{"compound": "SrZn₂AsSb", "space_group": "P3m1, no. 156", "method": "MACE-MPA-0 (machine-learned potential)", "ΔEf [eV per atom]": -0.6}
{"compound": "TiSiC₂", "space_group": "P6₃mc, no. 186", "method": "DFT-HSE06", "computed minimum direct band gap [eV]": 2.046}
{"compound": "half-Heusler TaFeSb", "method": "rSCAN", "average volume per atom [Å^3/atom]": 17}
{"compound": "Ge₄S₂SeTe", "space_group": "Pm, no. 6", "system": "2D sheet, number of layers: 1", "method": "DFT-PBE", "remark": "doubtful", "electron affinity [eV]": 3.6}
{"compound": "TiMoSi₂(100) surface", "space_group": "Pmn2₁, no. 31", "system": "slab thickness = 4.0 Å", "method": "DFT-PBE", "average DOS within approximately ±0.2 eV of the Fermi level [states/eV per atom]": 0.878}
{"compound": "α-KHF2", "space_group": "I4/mcm", "system": "(100) surface, 13.7 Å film", "method": "DFT-PBE", "remark": "doubtful: it includes the strain energy of another functional's geometry", "E_surf [J m-2]": 0.3}
{"compound": "Fe6Sn3SiGe2", "space_group": "P3m1", "method": "DFT-PBEsol", "density [g/cm3]": 7.861, "average distance from each atom to its closest neighbor [Å]": 2.468, "a-axis length [Å]": 5.053, "cell length c [Å]": 8.261, "average distance between Ge and its 6 nearest neighbours [Å]": 2.520, "average distance between Si and its 6 nearest neighbours [Å]": 2.468}
{"compound": "tetragonal dimanganese arsenide(001) surface", "system": "slab thickness = 19.0 Å", "method": "DFT-PBE", "net magnetic moment μ [μB/atom]": 1.7}
{"compound": "TiPBr", "space_group": "P3m1, no. 156", "system": "2D sheet, 3L", "method": "r2SCAN+D3(BJ)-ATM", "remark": "doubtful", "valence band maximum below the vacuum level [eV]": 4.6}
{"compound": "B4 magnesium selenide(112̄0) surface", "system": "slab thickness = 4.2 Å", "method": "HSE06@PBE", "valence band maximum below the vacuum level [eV]": 7.0}
{"compound": "PbBi₂Te₄", "system": "2D sheet", "method": "DFT-HSE06", "computed energy gap [eV]": 1.5}
{"compound": "cubic Ag2O", "space_group": "Pn-3m", "system": "(111) surface, 10.9 Å film", "method": "DFT-PBEsol", "valence band maximum below the vacuum level [eV]": 5.0}